Simulation summary

HSE predicts that stannite-type CuZn2GaSe4 has a calculated band gap of 1.76 eV.

r²SCAN, an upper bound predicts that Li3YF6 (space group R3) has a depth of the polar well of -10.7 meV per atom and a barrier to reversing the polarisation of 23.3 meV per atom.

r²SCAN+rVV10 gives Sr2CuSbI2 (space group #160) a volume of 34.7 Å³ per atom.

r²SCAN, averaged at 300 K predicts that PbSb2O6 (space group P-31m) has a mean hole mass of 0.73 mₑ.

r²SCAN predicts that NaOH (space group #8) has a formation energy of -1.43 eV per atom. Experimentally, NaOH (crystalline II) has a formation enthalpy of -101.99 kcal/mol (298 K).

r²SCAN gives SrCaH2 (space group R-3m) a volume of 20.8 Å³ per atom.

r²SCAN gives Ca3As2 (space group #60) a formation energy of -1.34 eV per atom.

r²SCAN gives LiP4 (space group #12) a density of 2.20 g/cm³, an energy above competing phases of 89 meV/atom and a cohesive energy of 3.25 eV/atom.